First-principles data

TPSS run on 2H delafossite silver aluminium oxide, ε_biax = +1.2% in the (11-20) plane finished: threshold energy for strong absorption (10 per micrometer) = 2.975 eV, reflectance (589 nm) = 20.95 %, optical constant n at 589 nm = 2.688, imaginary refractive index (589 nm) = 0.000, optical constant n at 193 nm = 0.930, imaginary refractive index (193 nm) = 0.763
DFT-PBEsol run on Hf2ZrPd4Ge2Si2 (space group Immm, #71) finished: elastic Debye temperature θ_D = 387.8 K
r2SCAN+D3(BJ) run on XeCl2 (xenon(II) chloride) (space group I4/mmm, #139) (remark: doubtful) finished: electron effective mass m* = 0.98 m_0
BLYP run on BaAgPS4 (space group I-4, #82) finished: direction-averaged hole mass m_h (harmonic mean) = 2.207 m_0
DFT-r2SCAN run on AgNCO (space group R3m, #160) (remark: without LO-TO splitting) finished: ω_max(Γ) = 2198 cm^-1
HISS run on Sc6GeTe3Se2 (space group C2/m, #12) finished: calculated band-gap energy = 0.00 eV
DFT-HSE06 run on WMo10 (space group C2/m) finished: calculated band-gap energy = 0.00 eV
DFT-HSE06 run on BaPbRuGe2 (space group I4mm, #107) finished: V/N = 23.6 A^3/atom
DFT-PBEsol run on Ag3AuHg2O8 (space group P-1, #2) finished: direction-averaged hole mass m_h (harmonic mean) = 2.678 m_0
DFT-r2SCAN run on Fe2Ni7 (space group P-62m, #189), under biaxial strain of +2.4% in the (10-10) plane, other dimensions fixed finished: net spin moment = 1.18 μB per atom
mBJ run on BeHg2Te3 (space group Cmc21, #36) finished: direction-averaged hole mass m_h (harmonic mean) = 0.250 m_0, median optical transition energy = 3.606 eV
DFT-r2SCAN run on Ti6Ga2C (space group Fm-3m, #225) finished: density of states within about 0.2 eV of the Fermi energy = 1.016 states/eV per atom, electron spin polarization in an energy window around E_F = -22.83 %, maximum site-projected spin moment = 0.366 Bohr magnetons
DFT-PBEsol run on Zr3N (space group P6322), on the lattice of Zr3O (remark: doubtful: the average over energy may be far from the value at the Fermi level itself, and can even change the other way) finished: density of states within about 0.2 eV of the Fermi energy = 0.729 states/eV per atom
DFT-PBEsol run on YGa3 (space group Pm-3m, #221), under biaxial strain of -3% in the (001) plane, other dimensions fixed finished: wavenumber of the lowest-lying optical phonon at the Brillouin zone centre (negative if imaginary) = 93.83 cm^-1
DFT-PBEsol run on Pb2ScBiO6 (space group R-3), +1.5% uniaxial strain along [0001] finished: V/N = 14.2 A^3/atom
PET-MAD-S 1.6 (machine-learned potential) run on Cu6Hf2TaAs6 (space group P-31m, #162) finished: bulk modulus B_0 = 120 GPa
DFT-HSE06 run on Mg2GdLi (space group I4/mmm, #139) finished: net spin moment = 0.00 μB per atom
MACE-MPA-0 (machine-learned potential) run on KMg4Sb3 (space group R-3m, #166) finished: formation energy per atom = -0.45 eV per atom
DFT-HSE06 run on Ba3NiO4 (space group R-3c, #167), ε_[0001] = +2%, uniaxial finished: calculated band-gap energy = 3.49 eV
vdW-DF2 run on CaFeNiSi2 (space group C2, #5) (remark: doubtful: it includes the strain energy of another functional's geometry) finished: ΔE relative to the I-4m2 configuration = -2.641 meV per atom
DFT-r2SCAN run on MgZn2InGaO6 (space group Pm), +1.5% biaxial strain in the (001) plane, other dimensions held finished: mean nearest-neighbor separation = 1.984 angstrom, shortest center-to-vertex distance in the In coordination polyhedron = 2.021 angstrom, maximum distance from In to its first-shell neighbors = 2.261 angstrom
DFT-r2SCAN run on La4In5O13 (space group Pbam, #55) finished: formation energy per atom = -2.59 eV per atom
DFT-PBEsol run on Sc2Fe9Ga (space group P4/mmm, #123) finished: formation energy per atom = 0.02 eV per atom
DFT-r2SCAN run on KHF2 (potassium acid fluoride) (space group P63/mmc, #194) finished: formation energy per atom = -2.41 eV per atom [experiment: KHF2 (I4/mcm): formation enthalpy -927.7 kJ/mol (298.15 K)]
PET-OMAD-S (machine-learned potential) run on Ge3Si6C (space group R3m, #160), ε_biax = +1% in the (0001) plane finished: V/N = 18.9 A^3/atom
DFT-HSE06 run on MgZn4SSe4 (space group R3m, #160), ε_biax = -1.5% in the (10-10) plane finished: calculated band-gap energy = 2.62 eV
HSE06+D3 run on C2H6Cl5SeTa (space group Cmc21, #36) finished: calculated lowest direct bandgap = 3.318 eV
vdW-DF-C09 run on hexagonal mercury monoxide, under biaxial strain of +1.5% in the (10-10) plane, other dimensions fixed finished: E_strained − E_unstrained = 3.227 meV per atom, mean in-plane stress (negative in compression) = 2.183 GPa
DFT-HSE06 run on LaRuIrAsP (space group C222) finished: formation energy per atom = -1.07 eV per atom
DFT-r2SCAN run on RbSbV2O6 (space group I-42m, #121) finished: V/N = 11.4 A^3/atom
DFT-r2SCAN run on Ag2GeSiTe4 (space group Aem2, #39) finished: ρ = 5.316 g/cc, mean nearest-neighbor separation = 2.638 angstrom, unit-cell edge length a = 8.929 angstrom, unit-cell parameter b = 9.040 angstrom, length of lattice vector c = 12.80 angstrom
DFT (LDA) run on PtAgCuAl (space group Pmmm, #47) finished: wavenumber of the lowest-lying optical phonon at the Brillouin zone centre (negative if imaginary) = 94.73 cm^-1